First-principles data

When tetragonal Cs3AuBr2 (I4/mmm) is calculated with DFT (r2SCAN), the density is 4.293 g/cm³, the mean distance to the nearest neighbour is 3.650 Å, the lattice constant a is 5.164 Å, the lattice constant c is 21.92 Å and the mean distance from the Br site to its 6 nearest neighbours is 3.652 Å. When tetragonal Bi3S3Te2 (I4/mmm) is calculated with rVV10, the density is 7.173 g/cm³, the mean distance to the nearest neighbour is 2.799 Å, the lattice constant a is 4.354 Å, the lattice constant c is 47.78 Å and the mean distance from the Te site to its 4 nearest neighbours is 3.079 Å. When rhombohedral BaMgF2 (R-3m) is calculated with DFT (r2SCAN), the density is 3.543 g/cm³, the mean distance to the nearest neighbour is 2.159 Å, the lattice constant a is 4.304 Å, the lattice constant c is 17.49 Å and the mean distance from the Mg site to its 2 nearest neighbours is 1.995 Å. When trigonal Ag2GaInO4 (P-3m1) is calculated with DFT (r2SCAN), the density is 7.200 g/cm³, the mean distance to the nearest neighbour is 2.079 Å, the lattice constant a is 3.134 Å, the lattice constant c is 12.59 Å and the mean distance from the In site to its 6 nearest neighbours is 2.147 Å. When hexagonal WAl (P-6m2) is calculated with DFT (r2SCAN), the density is 11.35 g/cm³, the mean distance to the nearest neighbour is 2.758 Å, the lattice constant a is 2.832 Å, the lattice constant c is 4.442 Å and the mean distance from the W site to its 12 nearest neighbours is 2.795 Å. When cubic Cs2SrCaBr6 (Fm-3m) is calculated with hybrid DFT (HSE06), the density is 3.584 g/cm³, the mean distance to the nearest neighbour is 3.140 Å, the lattice constant a is 11.74 Å and the mean distance from the Br site to its 2 nearest neighbours is 2.935 Å. We ran DFT (r2SCAN) on orthorhombic B4NAs3 (Amm2) and found that its density is 4.996 g/cm³, its mean distance to the nearest neighbour is 1.841 Å, its lattice constant a is 3.228 Å, its lattice constant b is 6.401 Å, its lattice constant c is 9.074 Å and its mean distance from the B site to its first shell of neighbours is 1.873 Å. When cubic HfOsCoGa (F-43m) is calculated with DFT (r2SCAN), the density is 14.22 g/cm³, the mean distance to the nearest neighbour is 2.662 Å, the lattice constant a is 6.148 Å and the mean distance from the Os site to its 8 nearest neighbours is 2.662 Å. When tetragonal RbCsAg4P2 (I-4m2) is calculated with DFT (r2SCAN), the density is 4.588 g/cm³, the mean distance to the nearest neighbour is 2.729 Å, the lattice constant a is 5.849 Å, the lattice constant c is 15.06 Å and the mean distance from Ag to its 2 nearest neighbours is 2.384 Å. When monoclinic Be4TeS3 (Pm) is calculated with HSE06+D3, the density is 3.013 g/cm³, the mean distance to the nearest neighbour is 2.128 Å, the lattice constant a is 6.139 Å, the lattice constant b is 3.576 Å, the lattice constant c is 6.782 Å and the β of the conventional cell is 105.9 °. We ran DFT (r2SCAN) on tetragonal B2CSe (I-42d) and found that its density is 4.747 g/cm³, its mean distance to the nearest neighbour is 1.775 Å, its lattice constant a is 4.321 Å, its lattice constant c is 8.439 Å and its mean distance from the Se site to its 4 nearest neighbours is 2.094 Å. When orthorhombic In2Ga4AlSb7 (Imm2) is calculated with DFT (r2SCAN), the density is 5.366 g/cm³, the mean distance to the nearest neighbour is 2.701 Å, the lattice constant a is 4.425 Å, the lattice constant b is 4.427 Å, the lattice constant c is 43.85 Å and the mean distance from the Sb site to its 4 nearest neighbours is 2.712 Å. We ran DFT (r2SCAN) on orthorhombic YNi4Si (Cmmm) and found that its density is 7.319 g/cm³, its mean distance to the nearest neighbour is 2.428 Å, its lattice constant a is 5.029 Å, its lattice constant b is 8.116 Å, its lattice constant c is 3.910 Å and its mean distance from the Si site to its 8 nearest neighbours is 2.363 Å. When tetragonal Y2ZnNiB2N2 (P-4m2) is calculated with DFT (r2SCAN), the density is 6.182 g/cm³, the mean distance to the nearest neighbour is 1.864 Å, the lattice constant a is 3.492 Å, the lattice constant c is 7.745 Å and the mean distance from the Zn site to its 4 nearest neighbours is 2.207 Å. When AuPbAs (P3m1) is calculated with DFT (r2SCAN), the density is 10.84 g/cm³, the mean distance to the nearest neighbour is 2.733 Å, the lattice constant a is 4.370 Å, the lattice constant c is 4.439 Å and the mean distance from the Pb site to its 6 nearest neighbours is 3.215 Å. When orthorhombic dinitrogen monoxide (Pnma) is calculated with r2SCAN+D3(BJ), the density is 1.612 g/cm³ and the mean distance to the nearest neighbour is 1.144 Å. In experiments on N2O (solid, Pa-3), the density is 1.605 g/cm³ (78 K). When tetragonal Cs4Ba3SrBi4 (I-42m) is calculated with hybrid DFT (HSE06), the density is 4.723 g/cm³, the mean distance to the nearest neighbour is 3.610 Å, the lattice constant a is 8.512 Å, the lattice constant c is 18.12 Å, the mean distance from Sr to its 4 nearest neighbours is 3.447 Å and the mean distance from Ba to its 4 nearest neighbours is 3.534 Å. We ran DFT (r2SCAN) on orthorhombic Ir2Ru (Immm) and found that its density is 19.25 g/cm³, its mean distance to the nearest neighbour is 2.686 Å, its lattice constant a is 2.701 Å, its lattice constant b is 3.823 Å, its lattice constant c is 8.112 Å and its mean distance from the Ru site to its 12 nearest neighbours is 2.701 Å. When cubic In3GaP4 (P-43m) is calculated with DFT (r2SCAN), the density is 4.597 g/cm³, the mean distance to the nearest neighbour is 2.453 Å, the lattice constant a is 5.793 Å, the mean distance from In to its 4 nearest neighbours is 2.548 Å and the mean distance from Ga to its 4 nearest neighbours is 2.396 Å. We ran DFT (r2SCAN) on cubic W3Ir (Pm-3n) and found that its density is 19.78 g/cm³, its mean distance to the nearest neighbour is 2.573 Å, its lattice constant a is 4.998 Å and its mean distance from the W site to its 14 nearest neighbours is 2.904 Å. We ran DFT (r2SCAN) on rhombohedral Cd3Zn4Se7 (R3m) and found that its density is 5.408 g/cm³, its mean distance to the nearest neighbour is 2.502 Å, its lattice constant a is 4.133 Å, its lattice constant c is 71.71 Å and its mean distance from the Se site to its 4 nearest neighbours is 2.544 Å. We ran rVV10 on triclinic FeC2N2S2 (P-1) and found that its density is 2.479 g/cm³, its mean distance to the nearest neighbour is 1.423 Å, its lattice constant a is 3.788 Å, its lattice constant b is 5.550 Å, its lattice constant c is 5.948 Å and its mean distance from the Fe site to its 2 nearest neighbours is 1.942 Å. When orthorhombic ZrNb2C (Cmmm) is calculated with DFT (r2SCAN), the density is 7.332 g/cm³, the mean distance to the nearest neighbour is 2.218 Å, the lattice constant a is 4.794 Å, the lattice constant b is 8.799 Å, the lattice constant c is 3.104 Å and the mean distance from the Nb site to its 2 nearest neighbours is 2.158 Å. We ran DFT (r2SCAN) on BaPdCdGa (R3m) and found that its density is 6.667 g/cm³, its mean distance to the nearest neighbour is 2.877 Å, its lattice constant a is 4.553 Å, its lattice constant c is 17.73 Å and its mean distance from the Cd site to its 6 nearest neighbours is 2.824 Å.